Calculated properties

Q: What does DFT-PBEsol give for Sn$_6$SiO$_8$ [P6$_3$mc] (-2.4% biaxial strain in the (0001) plane, other dimensions held)?
A: The ⟨d$_{NN}$⟩ is 1.937 angstrom, the shortest Sn–X distance (X in the first shell) is 2.066 angstrom and the distance from Sn to its farthest first-shell neighbor is 2.096 angstrom.

Task: estimate the DFT-PBE result for ordered GaSb$_{0.5}$As$_{0.5}$ [P-4m2] (on the lattice of In2SbAs).
Answer: ⟨d$_{NN}$⟩ 2.751 angstrom and mean bond length between the Ga site and its 4 nearest neighbours 2.778 angstrom

Task: estimate the DFT-PBEsol result for ordered Sn$_{0.5}$Si$_{0.5}$O$_2$ [P321] (on the lattice of GeSiO4).
Answer: ⟨d$_{NN}$⟩ 1.722 angstrom

Q: What does DFT-PBEsol give for ZrO$_2$ (zirconium(IV) oxide) [Pbcn] (+6.75% shear strain between [100] and [001])?
A: The ⟨d$_{NN}$⟩ is 2.065 angstrom, the shortest Zr–X distance (X in the first shell) is 2.020 angstrom and the distance from Zr to its farthest first-shell neighbor is 2.198 angstrom.

Q: What does DFT-PBEsol give for a 2D form of Bi$_2$CoTe$_4$?
A: The ⟨d$_{NN}$⟩ is 2.847 angstrom, the distance between the outermost atomic planes is 10.68 angstrom, the a is 4.089 angstrom and the mean bond length between the Co site and its 6 nearest neighbours is 2.653 angstrom.

Task: estimate the DFT-PBEsol result for ZnO [F-43m] (+3% biaxial strain in the (111) plane, other dimensions held).
Answer: ⟨d$_{NN}$⟩ 2.005 angstrom, shortest Zn–X distance (X in the first shell) 2.005 angstrom and distance from Zn to its farthest first-shell neighbor 2.017 angstrom

Task: estimate the DFT-PBEsol result for a 2D form of ZrMo$_2$O$_8$ (zirconium(IV) molybdate) (+3.2% uniaxial strain in its plane, at right angles to a shortest lattice vector, other dimensions held).
Answer: ⟨d$_{NN}$⟩ 1.785 angstrom, distance between the outermost atomic planes 6.800 angstrom, shortest Mo–X distance (X in the first shell) 1.684 angstrom and distance from Mo to its farthest first-shell neighbor 1.805 angstrom

Task: estimate the DFT-PBEsol result for Ru$_3$W [P2/m] (on the lattice of WMo3).
Answer: ⟨d$_{NN}$⟩ 2.623 angstrom and mean bond length between the Ru site and its 8 nearest neighbours 2.738 angstrom

Q: What does DFT-r2SCAN give for tetragonal chromium monoboride (+2.25% shear strain between [110] and [001])?
A: The ⟨d$_{NN}$⟩ is 1.950 angstrom, the shortest B–X distance (X in the first shell) is 1.764 angstrom and the distance from B to its farthest first-shell neighbor is 1.781 angstrom.

Task: estimate the DFT-r2SCAN result for a sheet of Bi2S3 (on the lattice of Bi2Se3).
Answer: ⟨d$_{NN}$⟩ 2.808 angstrom, distance between the outermost atomic planes 6.367 angstrom and mean radius of the first coordination shell around the sulfur site 2.886 angstrom

Task: estimate the DFT-PBEsol result for a 2D form of Bi$_2$Te$_2$Se (+1.6% biaxial strain in its plane).
Answer: ⟨d$_{NN}$⟩ 3.051 angstrom, distance between the outermost atomic planes 7.081 angstrom, shortest Se–X distance (X in the first shell) 3.085 angstrom and distance from Se to its farthest first-shell neighbor 3.085 angstrom

Q: What does DFT-r2SCAN give for Ga$_3$AsSb$_2$ [Imm2] (+5.4% shear strain between [010] and [001])?
A: The ⟨d$_{NN}$⟩ is 2.520 angstrom, the shortest Ga–X distance (X in the first shell) is 2.437 angstrom and the distance from Ga to its farthest first-shell neighbor is 2.687 angstrom.

Q: What does DFT-PBEsol give for ZrTiGe [Cmcm] (+2.4% biaxial strain in the (001) plane, other dimensions held)?
A: The ⟨d$_{NN}$⟩ is 2.706 angstrom, the shortest Ti–X distance (X in the first shell) is 2.659 angstrom and the distance from Ti to its farthest first-shell neighbor is 3.429 angstrom.

Q: What does DFT-PBE give for ordered Hf$_{0.25}$Ti$_{0.75}$O$_2$ [Cm] (-2.25% biaxial strain in the (001) plane, other dimensions held)?
A: The ⟨d$_{NN}$⟩ is 1.847 angstrom, the shortest Ti–X distance (X in the first shell) is 1.744 angstrom and the distance from Ti to its farthest first-shell neighbor is 1.962 angstrom.

Task: estimate the DFT-PBEsol result for Ag2LaNdO4 [I-4m2] (on the lattice of Na2LaNdO4).
Answer: ⟨d$_{NN}$⟩ 2.357 angstrom and mean bond length between the Ag site and its 4 nearest neighbours 2.401 angstrom

Task: estimate the DFT (LDA) result for GaNiLi [P-62m] (on the lattice of TiNiGa).
Answer: ⟨d$_{NN}$⟩ 2.456 angstrom and mean bond length between the Li site and its 13 nearest neighbours 2.726 angstrom